Computed values

Compound & Theory & Remark & Result \\
\hline
P63/mmc InGaO3(11-20) on Pm-3m SrTiO3(110) & r2SCAN+rVV10 with HSE06 band edges & - & valence band lineup (film measured from the substrate) -0.694 eV; conduction band lineup (film measured from the substrate) -0.732 eV \\
monoclinic zirconia(110) with a nickel monoboride (010) overlayer & r2SCAN+rVV10 & - & shortest interatomic distance across the interface 1.98 angstrom; interface dipole barrier 1.36 eV \\
hexagonal molybdenum disulfide (0001)/boron(10-11) heterojunction & r2SCAN+rVV10 with HSE06 band edges & - & valence band lineup (film measured from the substrate) -0.482 eV; conduction band lineup (film measured from the substrate) -1.09 eV \\
lithium triborate (100) with a LaRh2(110) overlayer & r2SCAN+rVV10 & this method failed a lab check: work of separation & ideal work of separation 1.26 J m-2 \\